DFT results

At the DD-PBE0 on HSE06 geometries level, a pair made of a Si atom occupying an Al lattice site and a Sc atom occupying an Al lattice site (Si_Al–Sc_Al) in wurtzite AlN (space group P6₃mc, hexagonal) (charge 0, spin 1/2, about C1 symmetry, nucleus: Al with 4 N at 1.87 to 1.90 Å, 5.32 Å from the atom with the most spin) (remark: the sign means little, as η is near 1) shows a quadrupole coupling eQVzz/h of ²⁷Al of 2.08 MHz. At the PBEsol on HSE06 geometries level, Hf on Al's site next to Hf on Al's site in alpha-Al2O3 (space group R-3c) (charge 0, spin 1, about Ci symmetry, nucleus: Al with 6 O at 1.83 to 1.99 Å, 2.9 Å from the atom with the most spin, mean of 2 alike) (remark: the ground state is unsure) shows a quadrupole coupling eQVzz/h of ²⁷Al of 2.15 MHz and a net spin on the atom (in its Voronoi cell) of 0.004 electrons.